Calculated properties

* Rb<sub>2</sub>CaZn<sub>2</sub>Se<sub>4</sub>(010) surface (space group C2/m, monoclinic), thickness t = 4.1 Å: LDA (remark: doubtful: it includes the strain energy of another functional's geometry) surface energy 0.41 J/m²
* Cu<sub>8</sub>Ge (space group I4/mmm, tetragonal): GGA-PBEsol (remark: without LO-TO splitting) highest zone-center phonon 224 cm⁻¹
* LaYNi<sub>4</sub>Ga<sub>2</sub> (space group P-6m2, hexagonal), cobalt on the nickel site (Co<sub>Ni</sub>) (next to 3 Ga, 1 La, 3 Ni and 3 Y), 1-in-16 replacement: SevenNet-0 (machine-learned potential) substitution energy 0.46 eV
* Hf<sub>2</sub>VN<sub>3</sub> (space group P-3m1, trigonal), neutral hafnium antisite on the vanadium site (Hf<sub>V</sub>), 24-atom cell, chemical potentials of the pure elements: HSE (remark: doubtful: it includes the strain energy of another functional's geometry) formation energy -1.85 eV